| crystal | system | theory | remark | result |
|---|---|---|---|---|
| amorphous In-Ga-Zn oxide (In:Ga:Zn = 1:1:2) | O atom (bonded to 2 In and 2 Ga at 1.85 to 2.23 Å), defect-free, quenched sample 6 | LAK on r²SCAN geometries | such values missed their lab check; a learned potential made the glass | ¹⁷O quadrupole coupling C_Q (eQV_zz/h) -1.08 MHz |
| amorphous InGaZnO4 (cooled at 270 K/ps) | O atom (bonded to 2 In and 1 Zn; to 3 In and 2 Zn without the defect; 3.19 Å from the defect) at an O vacancy (charge +2; the missing O was bonded to 3 In and 1 Zn; nearest metals In at 1.8 Å, Zn at 2.2 Å, In at 2.4 Å, In at 2.6 Å and Zn at 3.3 Å) | HSE06 on r²SCAN geometries | such values missed their lab check; a learned potential made the glass; includes a lasting rearrangement of the glass | ¹⁷O quadrupole coupling C_Q (eQV_zz/h) 3.57 MHz |
| amorphous oxide with a metal composition of In:Ga:Zn = 4:2:3 | O atom (bonded to 2 In, 1 Ga and 1 Zn; 3.22 Å from the defect) at interstitial H (charge -1; as H on metal; nearest metals In at 1.7 Å, In at 2.4 Å, In at 3.1 Å, Zn at 3.3 Å and Zn at 3.6 Å) | r2SCAN meta-GGA | such values missed their lab check; a learned potential made the glass; usually not the lowest form at this charge | ¹⁷O quadrupole coupling C_Q (eQV_zz/h) -2.36 MHz; EFG asymmetry parameter η 0.44 |
| amorphous oxide with a metal composition of In:Ga:Zn = 5:1:3 | O atom (bonded to 3 In and 1 Ga; 3.39 Å from the defect) at an O vacancy holding two H (charge +2; as one H on metal and a hydroxyl; the missing O was bonded to 3 In and 1 Zn; nearest metals In at 2.1 Å, In at 2.1 Å, In at 2.6 Å, Zn at 2.7 Å and In at 3.6 Å) | LAK on r²SCAN geometries | such values missed their lab check; a learned potential made the glass; includes a lasting rearrangement of the glass | ¹⁷O quadrupole coupling C_Q (eQV_zz/h) 2.83 MHz |
| a-In-Ga-O (cation ratio In:Ga = 1:1) | O atom (bonded to 1 In and 2 Ga; 3.05 Å from the defect) (the higher in coupling of 2 such) at an O vacancy (charge +2; the missing O was bonded to 1 In and 2 Ga; nearest metals In at 2.1 Å, Ga at 2.2 Å, Ga at 2.3 Å, Ga at 2.7 Å and Ga at 3.2 Å) | HSE06 on r²SCAN geometries | such values missed their lab check; a learned potential made the glass; includes a lasting rearrangement of the glass | ¹⁷O quadrupole coupling C_Q (eQV_zz/h) 6.82 MHz |
| amorphous In2O3 (a-In2O3) | O atom (bonded to 4 In; 3.17 Å from the defect) (the lower in coupling of 2 such) at an O vacancy (charge +2; the missing O was bonded to 3 In; nearest metals In at 2.2 Å, In at 2.4 Å, In at 2.6 Å, In at 3.2 Å and In at 3.6 Å) | r2SCAN meta-GGA | such values missed their lab check; a learned potential made the glass | ¹⁷O quadrupole coupling C_Q (eQV_zz/h) -3.24 MHz; EFG asymmetry parameter η 0.73 |
| a-In-Zn-O (cation ratio In:Zn = 1:3) | O atom (bonded to 1 In and 3 Zn at 1.96 to 2.07 Å), defect-free, quenched sample 4 | r2SCAN meta-GGA | such values missed their lab check; a learned potential made the glass | ¹⁷O quadrupole coupling C_Q (eQV_zz/h) 2.41 MHz; EFG asymmetry parameter η 0.76 |
| a-In-Zn-O (cation ratio In:Zn = 1:1) | O atom (neighbours Zn at 1.98 Å (which has 4 O), Zn at 2.00 Å (4 O), Zn at 2.06 Å (4 O), In at 2.17 Å (5 O); 2.73 Å from the defect) at an O vacancy (charge 0; the missing O was bonded to 3 In; nearest metals In at 1.8 Å, In at 1.9 Å, In at 2.7 Å, Zn at 3.0 Å and Zn at 3.3 Å) | LAK on r²SCAN geometries | such values missed their lab check; a learned potential made the glass | ¹⁷O quadrupole coupling C_Q (eQV_zz/h) -2.12 MHz; EFG asymmetry parameter η 0.61 |